First-principles data

formula & symmetry & case & theory & remark & result \\
\hline
zinc-blende InP & F-43m & Sn on In's site, charge +1 & DFT-PBEsol & - & diagonal element of the isotropic on-site force-constant matrix of Sn 10.4 eV/Å² \\
alpha-Al2O3 & R-3c & Sn on the Al site, defect charge of -1 & DFT-r2SCAN & - & on-site force constant of Sn along the softest direction 11.5 eV/Å²; middle eigenvalue of the on-site force-constant matrix of Sn 20.8 eV/Å²; largest eigenvalue of the on-site force-constant matrix of Sn 20.8 eV/Å² \\
3C-SiC & - & Sn on the Si site, charge-neutral & DFT-HSE06 & from a small supercell, whose images affect the defect strongly & diagonal element of the isotropic on-site force-constant matrix of Sn 26.0 eV/Å² \\
rutile SnO2 & P42/mnm & - & DFT-HSE06 & - & on-site force constant of Sn along the softest direction 20.4 eV/Å²; middle eigenvalue of the on-site force-constant matrix of Sn 24.5 eV/Å²; largest eigenvalue of the on-site force-constant matrix of Sn 33.9 eV/Å² \\